When the F-decorated O vacancy close to the interface of Si4O5N2 on Si(001) (z = 0.6 Å into amorphous Si4O5N2, with z = 0 at interface 1) is calculated with DFT-HSE06 (remark: one site in one model; shallow levels aren't counted), the stable charge with the Fermi level at the VBM of Si is 1 e and the stable charge with the Fermi level at the CBM of Si is -1 e.